Computed values

r2SCAN+U gives CrNi₃O₁₆P₄ (Pm) a ρ × λ (worst axis) of 879 ×10⁻¹⁶ Ω m² and a spin polarization P of the electric current of 100 %.
r2SCAN gives Ba2Cu4GaGe3 (P-4m2) a ρ × λ (worst axis) of 23.7 ×10⁻¹⁶ Ω m².